Bi at the coincidence interface of Cu(111) with Ti-terminated TiN(111), most stable interstitial site, one solute atom per 0.66 nm², matched at 4:3 surface cells, rotated by 30°, TiN strained by -2.4% and -2.4% | r²SCAN (remark: not checked against measurements; an idealized interface, with no sites tried inside the TiN) | ΔE_seg (bulk Cu substitutional reference, negative = exothermic segregation): 0.92 eV
bare bixbyite In2O3(111), reaction In* + Al(CH3)3(g) → [1 Al in In's place]* + In(CH3)3(g) at a top In atom (originally bonded to 5 O), 1.78 nm² cell | r2SCAN+rVV10 (remark: not checked against measurements) | reaction energy of the conversion: -1.47 eV
O(2×2)/Ru(0001) surface with hcp-site O at 1/4 ML coverage, surface Ru atom (bonded to H, O and 9 Ru, and to B of the adsorbate; 1.0 Å below the adsorbate-free surface's top heavy atom; one of 2 alike) beside reacted B2H6 (split into B2H5 (on Ru) and H (on Ru)), adsorbate coverage of 0.99 per nm² | r2SCAN+rVV10 (remark: other products may be lower) | Ru-H bond distance: 1.74 angstrom | Ru-O bond distance: 2.04 angstrom | min. Ru-Ru bond distance: 2.56 angstrom | longest Ru–Ru bond length: 2.88 angstrom | bond length between surface Ru and adsorbate B: 2.32 angstrom
bare monoclinic-phase ZrO2 (-111) substrate, Cl atom (bonded to Mo, and to Zr of the surface; one of 2 alike) of intact adsorbed MoO2Cl2, adsorbate coverage of 0.75 per nm² | HSE06 ΔSCF on r2SCAN+rVV10 geometries (remark: its lab check passed, but had no case like this; at best metastable, as a reacted form is lower) | binding energy E_b of the chlorine 2p3/2 level with respect to the vacuum level of the surface without adsorbates (calibrated to one measured line): 203.68 eV
β-Si3N4(0001) with 6.0 NH2 and 6.0 NH per nm², band of the bend of NH bonded to two Si (mixed with the Si-N stretch of NH2 bonded to Hf and Si; the 3rd highest in wavenumber of 4 such; one mode per cell) at the reacting site before the step N-HfCl3* + NH3 → N-HfCl2(NH2)* + HCl (earlier: HfCl4 binds at N-H and loses Cl as HCl), 1.5 nm² cell | r2SCAN+rVV10 (remark: such values missed their lab check in r2SCAN+rVV10; less sure, as it couples to atoms that were held) | harmonic vibrational wavenumber ν̃: 773 cm⁻¹
the gas-phase ligand exchange B(CH3)3 + Zn(C2H5)2 → B(CH2CH3)(CH3)2 + Zn(C2H5)(CH3) | ωB97M-V//ωB97X-D3(BJ) (remark: not checked against measurements) | enthalpy of the singlet transition state for step 2 of 2 relative to the separated reactants at 298 K: 6.2 kJ/mol
gaseous TeHF, name: fluorohydridotellurium | ωB97M-V//ωB97X-D3(BJ) | Te 5p weight in the hole orbital created by vertical ionization: 92 % | F 2p weight in the hole orbital created by vertical ionization: 7 % | RMS radius of the orbital vacated by vertical ionization: 1.6 angstrom
carborundum (space group P63mc), SSSF (3,1) on (0001), 4H stacking, Zhdanov indices ordered towards the Si-face side | HSE06 on r2SCAN geometries | planar fault energy: 14.7 mJ/m²
Cu2O(100) with a bridging OH density of 5.6 nm⁻², as a model of the native oxide on Cu, MoF6 adsorbed, supercell area of 1.43 nm² | transition-state theory on HSE06-D3(BJ)//r2SCAN+rVV10 (remark: not checked against measurements; a structure isn't fully relaxed; an electron probably moves on adsorption; its electronic state is in doubt; the adsorbed molecule is an ion) | Arrhenius activation energy of molecular desorption at 250 °C: 1.32 eV | log10 of the rate constant for non-dissociative desorption in s⁻¹ at 150 °C: -0.9 | log10 of the rate constant for non-dissociative desorption in s⁻¹ at 250 °C: 2.2 | log10 of the rate constant for non-dissociative desorption in s⁻¹ at 350 °C: 4.2 | log10 of the rate constant for non-dissociative desorption in s⁻¹ at 450 °C: 5.6
iridium monosilicide (space group Pnma), random distribution of Ir on the Si sublattice, c = 12.0/100 per lattice site, or 24% relative to Si sites only | LDA on PBEsol geometries (remark: many defects may have changed form on relaxing; a cell changed shape, which a film might not allow) | electronic density of states at the Fermi energy, N(E_F): 0.56 states/(eV atom)
gaseous ZnH(NEt2), name: (diethylamido)hydridozinc | CCSD(T)//ωB97X-D3(BJ) (remark: not checked against measurements) | ionization energy without geometry relaxation: 7.66 eV | adiabatic ionization energy: 7.48 eV
isolated slab with 5 metal-atom layers built from bulk P42/nmc HfO2 in the (101) orientation, -3% biaxially strained bare slab, indexed to a 3.6 × 3.6 × 5.2 Å cell | r2SCAN+rVV10 (remark: not checked against measurements; the k-mesh can miss a band edge) | IP (average of both sides): 7.49 eV | χ (mean of both faces): 2.63 eV | computed band gap E_g (counting any surface states): 4.87 eV
amorphous phase of InGaZnO4 (3 K/ps quench), Ga atom (with a share of the trapped electrons; neighbours O at 1.90, 1.91 and 1.95 Å; nearest metal In at 2.73 Å; 2.55 Å from the defect) at an O vacancy holding one H (charge -1; as H on metal; the missing O was bonded to 3 Ga; nearest metals Ga at 1.9 Å, Ga at 2.4 Å, Ga at 2.5 Å, Ga at 2.7 Å and Zn at 3.4 Å) | r²SCAN (remark: a learned potential made the glass; it may ionize in a larger cell; metals trap two of the electrons, and in HSE06 such forms are almost never as stable as charge +1) | sphere-projected s population difference for the same atom (defective minus defect-free): 0.11
wurtzite ZnO (space group P63mc), P on O's site, charge 0, spin 1/2, about C1 symmetry, nucleus: P with 4 Zn at 2.26 to 2.29 Å, part of the defect and with the most spin | HSE06 (remark: the isotropic part lacks core polarization) | isotropic hfcc a(³¹P): 21.0 MHz | axial hyperfine parameter b of phosphorus-31 (with A∥ = a + 2b): 216 MHz
the reaction SiI2CH3* → CH3* + SiI2* on Cu(111) | harmonic transition-state theory on r2SCAN+rVV10//rev-vdW-DF2 (remark: the same calculation in rev-vdW-DF2 missed its lab check on barriers; the barrier may be too low, as DFT didn't follow the whole path) | 200 °C forward rate constant, log10(k/s⁻¹): -2.5 | 300 °C forward rate constant, log10(k/s⁻¹): 0.2 | 400 °C forward rate constant, log10(k/s⁻¹): 2.0 | lg(k_rev/s⁻¹) at 300 °C, site-normalised, unit coverages: -0.7
corundum (aluminum(III) oxide), palladium replacing aluminum (PdAl), overall spin moment 1 μB when the defect charge is 0, 2 μB when it is -1 | HSE06 | acceptor level (0/-1) above E_v: 3.60 eV | acceptor level (0/-1) below E_c: 4.51 eV
gas-phase dissociation SiH3(NMe2) → SiH3 + NMe2 | r2SCAN-D4//ωB97X-D3(BJ) (remark: not checked against measurements) | ΔE_diss(0 K): 3.44 eV
ZnCl2/β-Ga2O3(010) (clean surface), associative (non-dissociative) adsorption at 0.73 nm⁻² | r2SCAN+rVV10 (remark: the surface is metastable, as it has a lower form; at best metastable, as a reacted form is lower in r2SCAN+rVV10) | adsorbate charge state from Bader charge analysis (net charge, electron gain negative): 0.07 e | ΔE_vac on adsorption: -0.01 eV
SiH2Br2 on Mo(111) | r2SCAN+rVV10//rev-vdW-DF2 (remark: the same calculation in rev-vdW-DF2 missed its lab check; some starts fell apart, so it may be short-lived) | adsorption energy E_ads (negative = bound): -1.02 eV | formation energy relative to HBr(g), SiH4(g) and H2(g): -2.61 eV
gaseous RhCp(NMe3), name: (cyclopentadienyl)(trimethylamine)rhodium | r2SCAN-D4//ωB97X-D3(BJ) (remark: not checked against measurements; a ground state's spin is unsure; the ion is at best metastable) | VDE (anion): 0.57 eV
amorphous SiO2 surface bearing 4.1 OH groups per nm², reaction [C4H7O2]* + MoO2Cl2 → Cl* + [C4H7O2]MoO2Cl at a full inhibitor layer of butanoic acid (bound by nPrCOOH + OH* → C4H7O2* + H2O; 3.4 per nm²), 10 Pa gas pressure, 1.45 nm² cell | transition-state theory on rev-vdW-DF2//r2SCAN+rVV10 (remark: not checked against measurements; one patch of a glass that a learned potential made; the slab has a lower form; with estimated vibrations) | lg(r_net / s⁻¹) per site, competing pathways excluded, T = 250 °C: -12.7 | lg(r_net / s⁻¹) per site, competing pathways excluded, T = 400 °C: -10.1 | lg(r_net / s⁻¹) per site, competing pathways excluded, T = 550 °C: -8.4
C16 Zr2Ni (space group I4/mcm) | r2SCAN + Boltzmann transport with electron-phonon scattering (remark: this method missed its lab check on Hall coefficients for a constant mean free path) | ordinary Hall coefficient for B ∥ a and ω_cτ ≪ 1 at 295 K (R_H < 0 for electrons): 2.60 ×10⁻¹⁰ m³/C | ordinary weak-field Hall coefficient at 295 K with the field along the c axis (negative for electron-like carriers): -3.32 ×10⁻¹⁰ m³/C | direction-averaged ordinary low-field Hall coefficient R_H at 295 K (negative for electrons): 0.624 ×10⁻¹⁰ m³/C | phonon-limited Hall mobility at 295 K from direction-averaged transport coefficients: 0.76 cm2/V·s
Al(CH3CH(CH2)CH3)Cl* → Al(CH3CH(CH2)CH3)* + Cl* on the Al/Co-terminated CoAl(110) surface | harmonic transition-state theory on optB88-vdW//rev-vdW-DF2 (remark: the same calculation in rev-vdW-DF2 missed its lab check on barriers) | 200 °C forward rate constant, log10(k/s⁻¹): 10.2 | 300 °C forward rate constant, log10(k/s⁻¹): 10.6 | 400 °C forward rate constant, log10(k/s⁻¹): 10.9 | lg(k_rev/s⁻¹) at 300 °C, site-normalised, unit coverages: 9.5
reaction TaNCl* → TaN* + Cl* on N-terminated ε-TaN(10-11) | harmonic transition-state theory on optB88-vdW//rev-vdW-DF2 (remark: the same calculation in rev-vdW-DF2 missed its lab check on barriers) | 200 °C forward rate constant, log10(k/s⁻¹): 7.4 | 300 °C forward rate constant, log10(k/s⁻¹): 8.3 | 400 °C forward rate constant, log10(k/s⁻¹): 8.9 | lg(k_rev/s⁻¹) at 300 °C, site-normalised, unit coverages: 9.2